Simulation summary

C substituting for Si at the coincidence interface of Si-terminated NiSi2(111) with Si-terminated 3C-SiC(111), most stable site, one solute atom per 1.13 nm², matched at 9:13 surface cells, rotated by 13.9°, SiC strained by 2.9% and 2.9% by r²SCAN (remark: an idealized interface, with no sites tried inside the SiC) => distance from the C solute to the nearest Si atom 1.86 Å, distance from the C solute to the nearest Ni atom 1.89 Å, atoms-in-molecules (AIM) charge of the C solute atom -2.35 e, atomic volume of the C solute (Voronoi) 11.3 Å^3